DFT results

compound  space group  system  method  remark  result
sinnerite (Cu6As4S9)  -  -  HSE  -  calculated Eg (direct) 1.07 eV; calculated band-gap energy (incl. SOC) 1.03 eV
(102) ScSbTe surface  Pnma, No. 62  -  r²SCAN  perhaps lowered by a distortion  surface formation energy 0.44 J/m2
Mn3OF5  C2/m  -  r²SCAN+U  -  site magnetic moment (max.) 4.25 μ_B; net magnetization 0.00 T; min(E_non-FM) − EFM -13 meV per magnetic atom
(011) Al6Fe5 surface  Immm, No. 71  -  r²SCAN  -  surface formation energy 1.92 J/m2
LiKTe  P4/nmm, No. 129  -  r²SCAN  -  κL along a at 300 K (BTE, r2SCAN) 2.82 W/(m K); phonon thermal conductivity along b at 300 K from r²SCAN Boltzmann transport calculations 2.82 W/(m K); κL along c at 300 K (r2SCAN-BTE) 1.47 W/(m K); Λ50 at 300 K (phonon BTE, r2SCAN) 17.1 nm; mean κ_lat at 300 K with no phonon–isotope scattering (r2SCAN phonon BTE) 2.46 W/(m K); Γ_4ph/Γ_total of heat-carrying phonons (r2SCAN, 300 K) 17.3 %
RhCaBa2  Immm, No. 71  -  r²SCAN+rVV10  the magnetic order is undecided  net spin moment 0.07 μB per atom
Lu2Ti2O7  Fd-3m  temperature: 300  Boltzmann equation in PET-MAD, on a structure that the potential relaxed and DFT didn't  -  mean relative phonon linewidth at 300 K (BTE, machine-learning potential) 14.35 %
VCu2KS4  Ama2, No. 40  -  r²SCAN+rVV10  -  formation enthalpy -0.95 eV per atom
AlB2-type MgB2  -  -  r²SCAN+rVV10  -  net spin moment 0.00 μB per atom
Cd3Tb  P63/mmc, No. 194  -  GGA-PBEsol  -  logarithmically averaged phonon energy ħω_log 8.2 meV; defect-free London length λL 55 nm; ξ0 (clean limit) 2989 nm; electron–phonon coupling constant times mean square phonon energy 42 meV²
GaBe2CuTe4  I-42m, No. 121  -  r²SCAN+rVV10  -  cell volume per atom 24.6 A^3/atom
Bi4O4Se3  Amm2  -  HSE06+D3  -  calculated Eg 1.35 eV
(221) Pd13Te2 surface  P-1, No. 2  -  r²SCAN  -  surface formation energy 1.22 J/m2
LaCa3  P4/nmm, No. 129  -  r²SCAN  -  crystal density 2.58 g cm⁻³; E_compound − E_competing phases 14 meV atom⁻¹; DOS at the Fermi level 1.25 per eV per atom
Sn2Cd2Sb3P  C2, No. 5  -  Boltzmann equation in r²SCAN+rVV10  without scattering by electrons  ratio of κL in the most conductive direction to that in the least conductive at 300 K (Boltzmann transport, r²SCAN) 1.04; κ_lat along the lowest-conductivity axis (T = 300 K, BTE, r²SCAN) 4.29 W/(m K); r2SCAN BTE lattice thermal conductivity at 300 K, averaged over x, y and z 4.38 W/(m K)
Y4BS3  Pm-3m, No. 221  -  r²SCAN  -  formation enthalpy -1.84 eV per atom